Computed values

PET-OMAD-S (machine-learned potential) run on ordered Mg0.25Zn0.75S0.75Se0.25 (space group Amm2), ε_biax = -2% in the (001) plane finished: energy relative to the unstrained cell = 3.933 meV/atom, mean in-plane stress, positive in tension = -1.543 GPa
TASK run on Ba2CdBi2 (space group Cmc21) finished: calculated smallest direct gap = 0.876 eV